formula; symmetry; case; theory; remark; result
monoclinic C12H18BrNO3; P2_1; -; r²SCAN+rVV10; -; energy separation ΔE to the next valence band 0.01 eV
monoclinic Rh2S2IBr; Cm; -; r²SCAN+rVV10 shifted to the HSE06 gap; -; "principal refractive index at 589 nm (17° from a) 3.57; refractive index at 589 nm at 12° to the c axis 4.17; refractive index n along [010] at λ = 589 nm 4.66"
K2PdPuO6; I4/mmm; -; r²SCAN; -; "spontaneous magnetization 0.077 T; spin polarisation at the Fermi level -98 %"
orthorhombic Sc3RuGa2AlGe2; Amm2; -; r²SCAN; -; V/N 17 Å³ per atom
tetragonal Ba3Cu3Sc4O12; I4/mcm; -; r²SCAN+U; -; "⟨q_Bader⟩(Ba) 1.56 e; ⟨q_Bader⟩(Cu) 1.02 e; ⟨q_Bader⟩(Sc) 2.08 e; ⟨q_Bader⟩(O) -1.34 e"
hexagonal CaAuP; P6_3/mmc; -; r²SCAN; -; "Ca 3d projected DOS at the Fermi level (states/eV per Ca atom) 0.079; Au 5d projected DOS at the Fermi level (states/eV per Au atom) 0.007; P 3p projected DOS at the Fermi level (states/eV per P atom) 0.023"
orthorhombic K2Mn(SO4)F3; Pbcn; -; r²SCAN+U; elastically unstable; "elastic stiffness constant C44 -7.6 GPa; elastic stiffness constant C55 12.6 GPa; elastic stiffness constant C66 11.8 GPa"
cubic RaSr3F8; Pm-3m; -; HSE06; -; "theoretical smallest valence-to-conduction band separation at the same k-point 8.54 eV; theoretical band gap in the presence of spin-orbit coupling 7.89 eV; theoretical direct band gap with SOC 8.27 eV"
alpha-bismuth orthoniobate; -; -; r²SCAN; -; "2p-projected electron count per O site in the occupied bands 4.9; normalized first moment of the occupied O 2p projected density of states about the VBM -2.28 eV"
trigonal K2CoAgH6; P-3m1; -; HSE06; -; theoretical band gap 3.4 eV
tetragonal Y3Ag2Zn; P4/mmm; -; r²SCAN; -; ρλ figure of merit along the worst transport axis 16.6 ×10⁻¹⁶ Ω m²
hexagonal BaMn3Ge2; P6_3/mmc; -; r²SCAN; -; "Ge quadrupolar coupling magnitude 7.66 MHz; highest Ge NQR frequency 1.28 MHz"
ErTl; Pm-3m; -; r²SCAN; -; density of states at the Fermi energy 0.72 per eV per atom
Ti2PTe2; R-3m; -; r²SCAN+rVV10; -; formation enthalpy -1.0 eV atom⁻¹
LaPt2Sb2; P4/nmm; -; r²SCAN; -; DOS at EF with SOC 0.32 per eV per atom
LiCu2F6; P42/mnm; -; r²SCAN; -; "minimum Cu–F interatomic distance 1.91 angstrom; minimum Li–F interatomic distance 2.01 angstrom"
trigonal K3TaCl2F6; P-3m1; -; r²SCAN; -; energy separation ΔE to the next valence band 0.00 eV
Sr2MgS3; P-3m1; -; r²SCAN + spin-orbit coupling; -; "split-off energy Δso 0.097 eV; valence-band spin-splitting energy 0.00 meV; linear spin-splitting coefficient for holes 0.00 eV Å; spin splitting ΔCB 0.00 meV; spin-splitting strength α in the conduction band 0.00 eV Å"
tetragonal Sr2Pd3ZnGa4; P-4m2; -; r²SCAN; -; "average Bader volume per Sr atom 18.6 Å3; average Bader volume per Pd atom 24.0 Å3; average Bader volume per Zn atom 18.0 Å3; average Bader volume per Ga atom 18.3 Å3"
orthorhombic MoNi2B4; Immm; -; r²SCAN; -; formation enthalpy -0.3 eV atom⁻¹
orthorhombic SrLaAgTe3; Cmcm; -; r²SCAN+rVV10; -; "4d-projected electron count per Ag site in the occupied bands 9.9; normalized first moment of the occupied Ag 4d projected density of states about the VBM -4.16 eV; 5d-projected electron count per La site in the occupied bands 1.9; 4f-projected electron count per La site in the occupied bands 0.2; normalized first moment of the occupied La 4f projected density of states about the VBM -1.14 eV; 5s-projected electron count per Te site in the occupied bands 1.8"
triclinic C14H21NO3Si; P-1; -; r²SCAN+rVV10; -; V/N 9 Å³ per atom
monoclinic Pm2MnCl8; C2/m; -; r²SCAN+U+rVV10; 4f levels left out; theoretical band gap 3.5 eV
monoclinic C3H13CaO11P; P2_1; -; r²SCAN+rVV10; -; "hull distance 74 meV/atom; energy of cohesion 4.42 eV atom⁻¹; ρ_calc 1.89 g/cm^3"
orthorhombic Tl4Bi2S5; Pnma; -; r²SCAN; -; r²SCAN bandgap excluding SOC 1.14 eV
orthorhombic BiTiS3; Pnma; -; r²SCAN+rVV10; -; DOS-weighted average of E − EF over occupied S 3p states -3.79 eV
orthorhombic Li5NpN4; Immm; 237Np Mössbauer spectroscopy; r²SCAN; -; Np IS vs. NpAl2 -67 mm/s
orthorhombic HfIrZn2; Pmmn; -; r²SCAN; -; "DOS at EF with SOC 0.36 per eV per atom; E_coh with spin-orbit coupling 4.39 eV atom⁻¹"
tetragonal ScMnRu2; P4/mmm; -; r²SCAN; -; "Sc 3d projected DOS at the Fermi level (states/eV per Sc atom) 0.32; Mn 3d projected DOS at the Fermi level (states/eV per Mn atom) 0.50; Ru 4d projected DOS at the Fermi level (states/eV per Ru atom) 0.68"
cubic VRhSb; F-43m; -; r²SCAN; -; "G 45.9 GPa; Young's modulus 124 GPa; transverse contraction ratio 0.36; ρ_calc 8.20 g/cm^3; bulk modulus −V(∂P/∂V) 144 GPa; universal elastic anisotropy index 0.00"
AgCdInCl6; P-31c; -; r²SCAN+rVV10; -; "4d-projected electron count per Ag site in the occupied bands 9.9; normalized first moment of the occupied Ag 4d projected density of states about the VBM -1.47 eV; 4d-projected electron count per Cd site in the occupied bands 10; normalized first moment of the occupied Cd 4d projected density of states about the VBM -7.39 eV; 5s-projected electron count per In site in the occupied bands 0.8; normalized first moment of the occupied In 5s projected density of states about the VBM -7.09 eV"
SmPdGa; Pnma; -; r²SCAN; -; "5d-projected electron count per Sm site in the occupied bands 2.1; DOS-weighted average of E − EF over occupied Sm 5d states -2.43 eV; 4d-projected electron count per Pd site in the occupied bands 9.2; DOS-weighted average of E − EF over occupied Pd 4d states -3.52 eV; 4s-projected electron count per Ga site in the occupied bands 1.2; DOS-weighted average of E − EF over occupied Ga 4s states -6.55 eV"